Simulation summary

We ran PBEsol on Hf₀.₅Zr₀.₅O₂:(Al,H) in the polar Pca2₁ phase, 3.12% cation-site Al and 1.56% anion-site H (unstressed, one Zr₁₆Hf₁₅AlO₆₃H SQS, uniform polarization inversion, SA-type oxygen displacement across the cation planes, Pbcm structure on the path) (remark: the same calculation in r2SCAN+rVV10 missed its lab check; real films switch at far lower fields) and found that its forward intrinsic coercive field (maximum-slope estimate from the switching path) is 16.3 MV/cm and its intrinsic coercive field for backward switching, from the steepest slope of the energy path is 13.3 MV/cm. We ran r2SCAN on polar orthorhombic Hf₀.₇₅Zr₀.₂₅O₂ (space group 29) with cation-site Ga at 6.25% and compensating O vacancies on 1.56% of the O sublattice (mechanically free, single SQS configuration Hf₂₃Zr₇Ga₂O₆₃, uniform polarization flip, spacer layers turn polar and polar layers turn into spacers) (remark: the same calculation in r2SCAN+rVV10 missed its lab check; another path to the same state is lower; real films switch at far lower fields) and found that its forward intrinsic coercive field (maximum-slope estimate from the switching path) is 11.5 MV/cm and its intrinsic coercive field for backward switching, from the steepest slope of the energy path is 8.9 MV/cm. We ran r2SCAN on polar o-HfO₂ co-doped on the cation sublattice with Y (6.25%) and V (6.25%) (unstressed, one Hf₂₈Y₂V₂O₆₄ SQS, uniform polarization inversion, SA-type oxygen displacement across the cation planes, Pbcm structure on the path) (remark: the same calculation in r2SCAN+rVV10 missed its lab check; real films switch at far lower fields) and found that its forward intrinsic coercive field (maximum-slope estimate from the switching path) is 14.9 MV/cm and its intrinsic coercive field for backward switching, from the steepest slope of the energy path is 12.6 MV/cm. We ran PBEsol on zinc- and zirconium-codoped wurtzite Al₀.₇₅Sc₀.₂₅N, with 4.17% and 4.17% of cation sites occupied, respectively (zero pressure, single Al₃₂Sc₁₂Zr₂Zn₂N₄₈ SQS realization, uniform (no nucleation or domain walls) switching through the layered hexagonal structure) (remark: the same calculation in r2SCAN+rVV10 missed its lab check; real films switch at far lower fields) and found that its forward intrinsic coercive field (maximum-slope estimate from the switching path) is 10.3 MV/cm and its intrinsic coercive field for backward switching, from the steepest slope of the energy path is 10.0 MV/cm. We ran PBEsol on calcium- and hafnium-codoped wurtzite AlN, with 16.7% and 16.7% of cation sites occupied, respectively ((0001) layer under equibiaxial strain of +2%, one Al₃₂Ca₈Hf₈N₄₈ special quasi-random cell, domain-wall-free polarity inversion through the h-BN-like layered structure) (remark: the same calculation in r2SCAN+rVV10 missed its lab check; real films switch at far lower fields) and found that its forward intrinsic coercive field (maximum-slope estimate from the switching path) is 17.4 MV/cm and its intrinsic coercive field for backward switching, from the steepest slope of the energy path is 17.4 MV/cm. We ran PBEsol on In-doped wurtzite GaN with In on 16.7% of cation sites ((0001) layer under equibiaxial strain of -1%, one Ga₄₀In₈N₄₈ special quasi-random cell, domain-wall-free polarity inversion through the h-BN-like layered structure) (remark: the same calculation in r2SCAN+rVV10 missed its lab check; real films switch at far lower fields) and found that its forward intrinsic coercive field (maximum-slope estimate from the switching path) is 45.6 MV/cm and its intrinsic coercive field for backward switching, from the steepest slope of the energy path is 45.7 MV/cm. We ran LDA on zinc- and zirconium-codoped wurtzite AlN, with 16.7% and 16.7% of cation sites occupied, respectively ((0001) layer under equibiaxial strain of +1%, one Al₃₂Zn₈Zr₈N₄₈ special quasi-random cell, domain-wall-free polarity inversion through the h-BN-like layered structure) (remark: the same calculation in r2SCAN+rVV10 missed its lab check; real films switch at far lower fields) and found that its forward intrinsic coercive field (maximum-slope estimate from the switching path) is 21.4 MV/cm and its intrinsic coercive field for backward switching, from the steepest slope of the energy path is 21.1 MV/cm. When polar orthorhombic (Pca21) HfO2 with N on 3.12% of the anion sites and compensating vacancies on 1.56% of the O sites ((111) film at 0% biaxial strain, Hf32O61N2 cell, uniform polarization reversal with oxygen crossing the cation planes, through Pbcm) is calculated with LDA (remark: the same calculation in r2SCAN+rVV10 missed its lab check; real films switch at far lower fields), the forward intrinsic coercive field (maximum-slope estimate from the switching path) is 22.0 MV/cm and the intrinsic coercive field for backward switching, from the steepest slope of the energy path is 21.4 MV/cm. When polar orthorhombic (Pca21) ZrO2 with N on 3.12% of the anion sites and H on 3.12% of the anion sites (stress-free, Zr32O60N2H2 cell, uniform polarization reversal with the polar and spacer layers swapping roles) is calculated with r2SCAN (remark: the same calculation in r2SCAN+rVV10 missed its lab check; real films switch at far lower fields), the forward intrinsic coercive field (maximum-slope estimate from the switching path) is 9.6 MV/cm and the intrinsic coercive field for backward switching, from the steepest slope of the energy path is 4.5 MV/cm. We ran r²SCAN+rVV10 on Hf₀.₅Zr₀.₅O₂ (Pca2₁) doped with Ti at 12.5% of the cation sublattice (ε = -2% (biaxial), (001) film, Hf₁₄Zr₁₄Ti₄O₆₄ SQS supercell, uniform P reversal along the tetragonal-mediated path) (remark: this method missed its lab check; real films switch at far lower fields) and found that its forward intrinsic coercive field (maximum-slope estimate from the switching path) is 16.3 MV/cm and its intrinsic coercive field for backward switching, from the steepest slope of the energy path is 15.8 MV/cm. We ran LDA on wurtzite GaN with Mg on 25% of the cation sites and Ge on 25% of the cation sites (stress-free, one quasi-random Ga24Mg12Ge12N48 cell, uniform polarization reversal through the layered hexagonal structure) (remark: the same calculation in r2SCAN+rVV10 missed its lab check; real films switch at far lower fields) and found that its forward intrinsic coercive field (maximum-slope estimate from the switching path) is 37.7 MV/cm and its intrinsic coercive field for backward switching, from the steepest slope of the energy path is 36.1 MV/cm. When Pca21-phase HfO₂ doped with 3.12% Al and 3.12% Y (cation-site basis) and containing 1.56% compensating O vacancies (O-site basis) (mechanically free, single SQS configuration Hf₃₀AlYO₆₃, uniform polarization flip, spacer layers turn polar and polar layers turn into spacers) is calculated with r2SCAN (remark: the same calculation in r2SCAN+rVV10 missed its lab check; another path to the same state is lower; real films switch at far lower fields), the forward intrinsic coercive field (maximum-slope estimate from the switching path) is 18.0 MV/cm and the intrinsic coercive field for backward switching, from the steepest slope of the energy path is 12.0 MV/cm.